* Mg4CdSe5 (Cm, monoclinic), neutral Mg vacancy (site 3 of 4), 30-atom host supercell, chemical potentials taken from the elemental phases: PBE+D3(BJ) (remark: doubtful: it includes the strain energy of another functional's geometry) ΔE_f 5.28 eV
* TiNb2TaSi4 (Pmm2, orthorhombic), neutral Ti vacancy, 32-atom host supercell, chemical potentials taken from the elemental phases: PBE (remark: doubtful: it includes the strain energy of another functional's geometry) ΔE_f 1.97 eV